amorphous Co68Y19Al7B6 by DFT-r2SCAN (remark: a learned potential made the glass) -> mass density 6.88 g/cc
76.7ZnO–11.1Ga2O3–12.2SnO2 glass (mol%) by r2SCAN+rVV10 (remark: a learned potential made the glass) -> mass density 5.746 g/cc, elastic modulus 103.016 GPa, average cation coordination 4.504, mean nearest-neighbour bond distance 1.984 Å, formation energy E_f -1.688 eV/atom
amorphous As18Sb15Ge11Se56 by r2SCAN+rVV10 (remark: a learned potential made the glass) -> mass density 4.682 g/cc, elastic modulus 18.238 GPa, CN_avg 2.557, mean nearest-neighbour bond distance 2.492 Å, formation energy E_f -0.134 eV/atom
75.7In2O3–10.8SnO2–4.5Ga2O3–9ZnO glass (mol%) by r2SCAN+rVV10 (remark: a learned potential made the glass) -> mass density 6.774 g/cc, elastic modulus 112.996 GPa, average cation coordination 5.580, mean nearest-neighbour bond distance 2.139 Å, formation energy E_f -1.781 eV/atom
Zr66Si34 glass by DFT-r2SCAN (remark: a learned potential made the glass) -> mass density 5.81 g/cc
Fe71Ta17B12 glass by DFT-r2SCAN (remark: a learned potential made the glass) -> mass density 9.82 g/cc
amorphous Si38Sr34La28 oxide by a learned potential -> mass density 4.393 g/cc, atomic number density 64.311 atoms/nm³, mean coordination of the cations 5.868
Zr0.5Hf0.3La0.2O1.502N0.265 glass by r2SCAN+rVV10 (remark: a learned potential made the glass) -> mass density 6.87 g/cc
85.7SiO2–14.3B2O3 glass (mol%) by r2SCAN+rVV10 (remark: a learned potential made the glass) -> mass density 2.145 g/cc, elastic modulus 52.916 GPa, average cation coordination 3.745, mean nearest-neighbour bond distance 1.570 Å, formation energy E_f -2.860 eV/atom
Si33.33O66.67 glass by r2SCAN+rVV10 (remark: a learned potential made the glass) -> density 2.26 g/cc
85ZrO2–15HfO2 glass (mol%) by r2SCAN+rVV10 (remark: a learned potential made the glass) -> mass density 6.08 g/cc
Co65Zr15Fe14B6 glass by DFT-r2SCAN (remark: a learned potential made the glass) -> mass density 8.10 g/cc
Ge38Se54S8 glass by r2SCAN+rVV10 (remark: a learned potential made the glass) -> mass density 4.247 g/cc, elastic modulus 22.646 GPa, CN_avg 2.733, mean nearest-neighbour bond distance 2.381 Å, formation energy E_f -0.199 eV/atom
62.6ZnO–9.9Al2O3–19.8SiO2–7.7SnO2 glass (mol%) by r2SCAN+rVV10 (remark: a learned potential made the glass) -> mass density 4.61 g/cc
amorphous Zn54Ge20Sn18In8 oxide by r2SCAN+rVV10 (remark: a learned potential made the glass) -> mass density 5.723 g/cc, elastic modulus 97.033 GPa, average cation coordination 4.797, mean nearest-neighbour bond distance 1.990 Å, formation energy E_f -1.684 eV/atom
Co71Hf20Zr9 glass by DFT-r2SCAN (remark: a learned potential made the glass) -> mass density 10.3 g/cc
80SiO2–20CaO glass (mol%) by r2SCAN+rVV10 (remark: a learned potential made the glass) -> mass density 2.43 g/cc
Si0.62Al0.38O0.849N0.641 glass by r2SCAN+rVV10 (remark: a learned potential made the glass) -> mass density 2.92 g/cc
amorphous Si55Ge19Nb15Ga11 oxide by r2SCAN+rVV10 (remark: a learned potential made the glass) -> mass density 3.010 g/cc, elastic modulus 55.889 GPa, average cation coordination 4.169, mean nearest-neighbour bond distance 1.721 Å, formation energy E_f -2.599 eV/atom
amorphous Ti50Zr50 oxide by r2SCAN+rVV10 (remark: a learned potential made the glass) -> mass density 4.792 g/cc, elastic modulus 131.861 GPa, average cation coordination 6.137, mean nearest-neighbour bond distance 2.046 Å, formation energy E_f -3.484 eV/atom
Sb25Te38Se37 glass by r2SCAN+rVV10 (remark: a learned potential made the glass) -> mass density 5.446 g/cc, elastic modulus 19.737 GPa, CN_avg 2.450, mean nearest-neighbour bond distance 2.717 Å, formation energy E_f -0.052 eV/atom
61GeO2–39TiO2 glass (mol%) by r2SCAN+rVV10 (remark: a learned potential made the glass) -> mass density 3.745 g/cc, elastic modulus 60.963 GPa, average cation coordination 4.540, mean nearest-neighbour bond distance 1.803 Å, formation energy E_f -2.313 eV/atom
Si0.53Ca0.47O0.813N0.478 glass by r2SCAN+rVV10 (remark: a learned potential made the glass) -> mass density 2.952 g/cc, elastic modulus 109.608 GPa, average cation coordination 4.973, mean nearest-neighbour bond distance 2.114 Å, formation energy E_f -2.493 eV/atom
Ge7Te55Se38 glass by r2SCAN+rVV10 (remark: a learned potential made the glass) -> mass density 5.183 g/cc, elastic modulus 17.101 GPa, CN_avg 2.310, mean nearest-neighbour bond distance 2.630 Å, formation energy E_f 0.052 eV/atom